CsCo2F7 [No. 123] by r²SCAN+U (remark: the magnetic order is undecided) => largest local moment 3.08 μ_B, magnetization 0.00 T
Cs2V5O13 [No. 5] by r²SCAN+U (remark: the magnetic order is undecided) => largest local moment 0.65 μ_B, magnetization 0.03 T, lowest energy among non-FM spin configurations, referenced to FM 0.0 meV per magnetic atom
LiCrTc2O6 [R3] by r2SCAN => largest local moment 2.38 μ_B, magnetization 0.34 T, lowest energy among non-FM spin configurations, referenced to FM -113.3 meV per magnetic atom
Pb5CuF12 [Amm2] by r2SCAN => largest local moment 0.75 μ_B, magnetization 0.00 T, lowest energy among non-FM spin configurations, referenced to FM -5 meV per magnetic atom